ScCo2NiC [P4/mmm] / r²SCAN / Sc 3d PDOS at E_F (states/eV/Sc atom): 0.16 / Co 3d PDOS at E_F (states/eV/Co atom): 0.48 / Ni 3d PDOS at E_F (states/eV/Ni atom): 0.28 / C 2p PDOS at E_F (states/eV/C atom): 0.13